First-principles data

1. O vacancy close to the o-HfO₂(100)/a-SiO₂ heterointerface, 5.0 Å into the amorphous SiO2 from interface 1, total charge 0, reaction: Si-Si + H2 → Si-H + H-Si: r²SCAN+rVV10 (remark: one path at one site in one model; may include a change elsewhere in the stack; not checked against measurements) initial-state energy relative to the isolated neutral site and gas-phase H₂ -0.09 eV, apparent reaction barrier measured from the isolated neutral site and gaseous H₂ 1.91 eV, final-state energy relative to the isolated neutral site and gas-phase H₂ -0.93 eV